| crystal | symmetry | case | method | remark | result |
|---|---|---|---|---|---|
| La2ZnAl3 | R-3m, no. 166 | - | SCAN+rVV10 | - | density of states within about 0.2 eV of the Fermi level 0.467 states/eV per atom |
| Cd5S2SeTe2 | C2/m, no. 12 | - | MACE-MPA-0 (machine-learned potential) | - | formation energy -0.4 eV/atom |
| K2PdO2 | Cmc21, no. 36 | - | DD-RSH-CAM | - | calculated smallest direct gap 5.429 eV |
| MoZn2Al | P4/mmm, no. 123 | - | HISS | - | density of states within about 0.2 eV of the Fermi level 0.328 states/eV per atom; mean Fermi velocity 6.060 10⁵ m/s |
| Ca2ThS4 | Cmmm | -4.5% uniaxial strain along [001], other dimensions held | DFT-r2SCAN | - | static dielectric constant 11 |
| WMoRu4Rh2 | Amm2, no. 38 | - | DFT-r2SCAN | - | formation energy -0.2 eV/atom |
| Ge2SiC | P3m1, no. 156 | - | DFT-r2SCAN | without LO-TO splitting | highest zone-center phonon 744 cm-1 |
| CaP2O6 | C2/m, no. 12 | - | DFT-PBEsol | - | mean distance from the P site to its 5 nearest neighbours 1.694 Å |
| TiVC | Cm, no. 8 | - | PET-OMAD-S (machine-learned potential) | - | formation energy -0.6 eV/atom |
| ReAlGe | P4/nmm, no. 129 | on the lattice of ReAlSi | LAK | - | calculated smallest direct gap 1.132 eV |
| CdZn5STe2Se3 | Cm | - | DFT-PBEsol | - | electron effective mass 0.10 m_e |
| Zr3Ti5N4 | Imm2, no. 44 | - | PBEsol+DMFT | - | largest lasting moment of a d shell in the paramagnet 0.099 μB; largest instantaneous moment of a d shell 1.544 μB; mass enhancement of the quasiparticles 1.134 |
| YCuMnGe2 | I-4m2, no. 119 | - | DFT-PBEsol | - | transverse speed of sound in a polycrystal 2.826 km/s; elastic Debye temperature 367.3 K |
| ScAlN2 | P4/nmm, no. 129 | - | DFT-PBEsol | - | formation energy -1.6 eV/atom |
| Ni2AgSb | Fm-3m, no. 225 | - | DFT-HSE06 | - | volume 14 Å³/atom |
| Ca2CuNi2 | Immm, no. 71 | - | PET-OMat-S (machine-learned potential) | - | volume 18 Å³/atom |
| SrCdZnSi2 | I-4m2, no. 119 | - | OFR2 | - | formation energy -0.3 eV/atom |
| SrCu3O4 | Cmmm, no. 65 | -1.5% uniaxial strain along [010] | DFT-HSE06 | doubtful | magnetic moment 0.1 μB/atom |
| K2BaO2 | P-3m1, no. 164 | - | DFT-PBEsol | - | electron effective mass 0.39 m_e |
| HgCd4SeTe4 | R3m, no. 160 | +1.5% biaxial strain in the (0001) plane, other dimensions held | DFT-r2SCAN | - | energy relative to the unstrained cell 4.484 meV/atom; mean in-plane stress, positive in tension 1.364 GPa |
| cubic BN | - | +2.4% biaxial strain in the (110) plane | PET-MAD-S 1.6 (machine-learned potential) | - | energy relative to the unstrained cell 19.93 meV/atom; mean in-plane stress, positive in tension 21.55 GPa |
| RbScS2O8 | P-3m1 | - | SevenNet-0 (machine-learned potential) | - | formation energy -2.1 eV/atom |
| Sn2HfSiO6 | R3 | -1% biaxial strain in the (0001) plane | rVV10 | - | energy relative to the unstrained cell 2.302 meV/atom; mean in-plane stress, positive in tension -2.378 GPa |
| LaZn2GaAl | Imm2 | - | DFT-PBEsol | - | formation energy -0.5 eV/atom |